Computed values

Formula  Space group  System  Theory  Remark  Result
amorphous oxide with a metal composition of In:Ga:Zn = 2:1:1  -  O atom (bonded to 2 In, 1 Ga and 1 Zn; 3.04 Å from the defect) at interstitial H (charge -1; as a hydroxyl; nearest metals In at 2.7 Å, In at 2.8 Å, In at 2.9 Å, Ga at 2.9 Å and Ga at 2.9 Å)  LAK on r²SCAN geometries  such values missed their lab check; a learned potential made the glass; metals trap two of the electrons, and in HSE06 such forms are almost never as stable as charge +1; includes a lasting rearrangement of the glass  ¹⁷O quadrupole coupling constant (C_Q) -3.04 MHz
single gas-phase pair of neutral Ti and Nb atoms  -  lowest electronic state found, spin-unrestricted  scalar-relativistic MP2  less sure, as one determinant describes the pair poorly; unlike r2SCAN's  net number of unpaired electrons at 1.8 Å 1
methylated amorphous SiO2 (a model of SiOCH), with 2.8 Si-CH3 and 1.4 OH per nm²  -  (1-ethyl-1,4-cyclohexadiene)(ethylbenzene)ruthenium adsorbed on a full inhibitor layer of butylphosphonic acid (bound by BuPO3H2 + OH* → PC4H10O3* + H2O; 0.7 per nm²), 1.45 nm² cell  HSE06-D3(BJ)//r²SCAN+rVV10  not checked against measurements; one patch of a glass that a learned potential made; the slab may have a lower form  molecular E_ads, negative for exothermic adsorption -1.03 eV
the gas-phase abstraction VCl4 + H → VCl3 + HCl  -  -  transition-state theory with Eckart tunneling on PBE0-D3(BJ)//ωB97X-D3(BJ)  not checked against measurements  log₁₀[k∞(100 °C)/(cm³ molec⁻¹ s⁻¹)] -10.7; log₁₀[k∞(200 °C)/(cm³ molec⁻¹ s⁻¹)] -10.5; log₁₀[k∞(300 °C)/(cm³ molec⁻¹ s⁻¹)] -10.4; log₁₀[k∞(400 °C)/(cm³ molec⁻¹ s⁻¹)] -10.3
the gas-phase dissociative ionization e⁻ + CHFI2 → CFI2⁺ + H + 2 e⁻  -  -  PBE0-D3(BJ)//ωB97X-D3(BJ)  -  thermochemical threshold Eth(0 K) 11.54 eV
a-InGaZnO4 (low density, 5.24 g/cc)  -  In atom (bonded to 5 O; 2.59 Å from the defect) at interstitial H (charge +1; as a hydroxyl; nearest metals In at 2.6 Å, In at 2.6 Å, In at 2.9 Å, Ga at 3.1 Å and In at 3.1 Å)  r²SCAN  such values missed their lab check, which had only other elements; a learned potential made the glass  ¹¹⁵In C_Q 216 MHz; EFG asymmetry parameter η 0.41
TiP-type HfP  P63/mmc  -  r²SCAN+rVV10//rev-vdW-DF2  not checked against measurements  enthalpy of formation (from solid Hf and black phosphorus) -1.5 eV per atom
a-Si3N4 with 4.3 NH2/nm² and 4.3 NH/nm²  -  reaction N-H* + HfCp(OMe)3 → N-Hf(C5H5)(OMe)2* + MeOH (HfCp(OMe)3 = (cyclopentadienyl)trimethoxohafnium) at a full inhibitor layer of acetic acid (bound by AcOH + NH2* → C2H3O2* + NH3; 4.3 per nm²), 1.16 nm² cell, gas at 10 Pa  transition-state theory on rev-vdW-DF2//r²SCAN+rVV10  not checked against measurements; its edge-sharing tetrahedra may be unusually reactive; one patch of a glass that a learned potential made; the slab has a lower form; with estimated vibrations  log10 of net reaction events per site per second at 150 °C, disregarding competing reactions -18.1; log10 of net reaction events per site per second at 250 °C, disregarding competing reactions -16.0; log10 of net reaction events per site per second at 350 °C, disregarding competing reactions -14.5
elementary step MoF5(ads) + Si(ads) → MoF4(ads) + SiF(ads) on the Si-terminated (110) surface of Mo3Si  -  -  harmonic transition-state theory on rev-vdW-DF2  this method missed its lab check on barriers; a bond is so stretched that an adsorbate may be little more than its pieces; the path may rise further; only an estimate, as no saddle converged  log10 of the reverse reaction rate per site in s⁻¹ at unit coverages and 300 °C -1.1
wurtzite ZnO  P63mc  Cu on Zn's site next to interstitial H, charge +1, spin 1/2, about Cs symmetry, nucleus: O with 1 Cu at 1.90 Å and 3 Zn at 2.02 Å, 1.9 Å from the atom with the most spin  HSE  -  ¹⁷O A-tensor eigenvalue of smallest magnitude -23.3 MHz; principal component of A(¹⁷O) with the second-largest magnitude -23.6 MHz; ¹⁷O HFC principal value Aii (greatest in magnitude) -84.2 MHz; core-polarization contribution to the ¹⁷O isotropic hyperfine coupling constant 16.5 MHz
electron-impact fragmentation of TaCl4(O2CH) gas into the cation TaCl3(O2CH)⁺ and the atomic anion Cl⁻  -  -  ωB97M-V//ωB97X-D3(BJ)  not checked against measurements  thermochemical threshold Eth(0 K) 7.29 eV
oxygen vacancy in amorphous indium–gallium–zinc oxide (In:Ga:Zn atomic ratio 2:1:2)  -  161-atom sample no. 5  DD-PBE0  a learned potential made the glass; not checked against measurements; corrected for the glass's own relaxation  defect level +2/0 below EC (positive = below the CBM), with each charge state at its minimum-energy site 0.03 eV
cubic boron monoarsenide  -  substitutional silicon impurity at the boron site (Si_B), with the pure elements as reservoirs  HSE  not checked against measurements  formation energy for EF in the middle of the band gap 1.63 eV; most stable charge state with the Fermi level at midgap 1 e; defect formation energy at the valence band maximum (q = +1) 0.71 eV
amorphous oxide with a metal composition of In:Ga:Zn = 4:2:3  -  In atom (bonded to 6 O at 2.11 to 2.37 Å), defect-free, quenched sample 3  r²SCAN with semicore states  such values missed their lab check, which had only other elements; a learned potential made the glass  ¹¹⁵In C_Q -169 MHz
reaction CH2NCH2* → CH2N* + CH2* on Si-terminated PtSi(011) (axes b < a < c)  -  -  harmonic transition-state theory on rev-vdW-DF2  this method missed its lab check on barriers  log10 of the forward rate constant in s⁻¹ at 200 °C 4.4; log10 of the forward rate constant in s⁻¹ at 300 °C 6.0; log10 of the forward rate constant in s⁻¹ at 400 °C 7.2; log10 of the reverse reaction rate per site in s⁻¹ at unit coverages and 300 °C 4.9
bare W(110)  -  Mo(C6H6)2 adsorbed on a full inhibitor layer of acetic acid (bound by AcOH → C2H3O2* + ½ H2; 7.4 per nm²), less one molecule per cell,, 1.48 nm² cell, gas at 10 Pa  transition-state theory on r²SCAN+rVV10  not checked against measurements; a structure isn't fully relaxed; with estimated vibrations  base-10 logarithm of the equilibrium fractional coverage of the intact adsorbate at 250 °C, without reactions -9.5